Computed values

In8S3Se3Te2 in Pm, germanium substitutional on indium (Ge(In)) (site 3 of 8), site fraction 1/16 by HSE06+D3(BJ) (remark: doubtful) -> calculated largest energy gap near the Fermi level 0.360 eV, total spin magnetic moment of the cell 0.500 μ_B, maximum spin magnetic moment on a single atom 0.073 μ_B
Cl4FTiTl2 in P4/mmm by HSE06 -> calculated largest energy gap near the Fermi level 2.325 eV, calculated energy gap between occupied and unoccupied states 2.325 eV, maximum spin magnetic moment on a single atom 0.757 μ_B
Al8As3PSb4 in Pm by HSEsol -> calculated largest energy gap near the Fermi level 1.223 eV, calculated energy gap between occupied and unoccupied states 1.223 eV
BaSi2 in P4332, lithium substitutional on silicon (Li(Si)), site fraction 1/32 by r2SCAN -> calculated largest energy gap near the Fermi level 0.310 eV, calculated energy gap between occupied and unoccupied states 0.000 eV [experimental value: undoped BaSi2 (orthorhombic BaSi2 type, Pnma): band gap 1.3 eV (300 K, indirect)]
BaCo3NiO8 in R-3m, Rh substituting for Ni, 1 in 4 by HISS -> calculated largest energy gap near the Fermi level 0.858 eV, total spin magnetic moment of the cell 5 μ_B, maximum spin magnetic moment on a single atom 0.719 μ_B
Zr2TiSn2Se10 in C2/m, neutral Ti-on-Zr antisite, 30-atom cell by HSEsol -> calculated largest energy gap near the Fermi level 0.644 eV, calculated energy gap between occupied and unoccupied states 0.644 eV
CsRbSeTe in P3m1, neutral tellurium interstitial (Te(i)), 36-atom host supercell by AM05 -> calculated largest energy gap near the Fermi level 0.619 eV, calculated energy gap between occupied and unoccupied states 0.619 eV
AuLaS2 in Pbcm, phosphorus substitutional on sulfur (P(S)) (5-fold site), site fraction 1/16 by r²SCAN0 (remark: doubtful) -> calculated largest energy gap near the Fermi level 1.464 eV